DFT results

Task: estimate the r2SCAN+D3(BJ) result for Ca2PbCl6 (P-31m) ((0001) plane strained biaxially by +1.5%, remaining dimensions unchanged).
Answer: calculated band gap 4.43 eV

Task: estimate the PBEsol result for W2AlC (P63/mmc) (+3.38% [11-20]/[0001] shear strain).
Answer: mean density of states in a window of roughly ±0.2 eV centred on EF 0.639 states/eV per atom, strain energy per atom 6.570 meV atom⁻¹ and shear component of the stress tensor 4.601 GPa

Q: What does r2SCAN give for ordered CaCuAs0.5Sb0.5 (Ama2)?
A: The cell volume per atom is 21.7 Å3/atom.

Q: What does r2SCAN give for Zn2TiO4 (P4322) (+0.75% (001) biaxial strain)?
A: The calculated band gap is 2.82 eV.
In experiments on unstrained Zn2TiO4 (cubic inverse spinel, Fd-3m), the optical gap is 3.56 eV (direct Tauc plot, phase assigned within multiphase powder, diffuse reflectance Tauc plot).

Task: estimate the PBEsol result for ordered La2GeS0.5Se0.5 (Imma) (Imma ordered phase, 62% dissimilar pairs).
Answer: ΔEf -1.48 eV/atom

Q: What does MACE-MPA-0 (machine-learned potential) give for ReRh5Ni2 (I4/mmm)?
A: The cell volume per atom is 13.6 Å3/atom.

Task: estimate the PET-OMat-S (machine-learned potential) result for Al4B2N4AsP (Cm).
Answer: cell volume per atom 11.6 Å3/atom

Q: What does r2SCAN+rVV10 give for Re2MoTe6 (C2/m) (under 2 GPa pressure)?
A: The lattice constant a is 17.10 Å, the b-axis lattice constant is 3.418 Å, the unit cell dimension c is 7.988 Å, the mass density is 9.500 g/cm^3, the mean nearest-neighbour distance is 2.652 Å and the minimum first-shell coordination distance d_min of Mo is 2.739 Å.